First-principles data

Sc3P (space group #62); PBE, from the Fermi surface; mean plasma frequency: 1.15 eV
Ru2VGa (space group Cmcm); PBE, from the Fermi surface; mean plasma frequency: 1.57 eV
Ca2Sr3Ge3 (space group #108); r2SCAN, from the Fermi surface; mean plasma frequency: 1.21 eV
Mo3Zr3Si2P (space group #189); PBE, from the Fermi surface; mean plasma frequency: 2.74 eV
Zr3Te (space group #82); r2SCAN, from the Fermi surface; mean plasma frequency: 1.39 eV
ordered Hf0.75Zr2.25O (space group #155); r2SCAN+rVV10, from the Fermi surface; mean plasma frequency: 1.67 eV
HoAgSb2 (space group P4/nmm); r2SCAN+rVV10, from the Fermi surface; mean plasma frequency: 4.76 eV
NbTa6Ge (space group #25); r2SCAN, from the Fermi surface; mean plasma frequency: 2.91 eV
Y5Ge3 (space group #193); PBEsol, from the Fermi surface; mean plasma frequency: 1.66 eV
Ta2CAs (space group #194); r2SCAN, from the Fermi surface; mean plasma frequency: 5.52 eV
HfRuSi (space group P-62m); r2SCAN+rVV10, from the Fermi surface; mean plasma frequency: 4.17 eV
L12 Pt3Ge (space group Pm-3m); PBEsol, from the Fermi surface; mean plasma frequency: 2.89 eV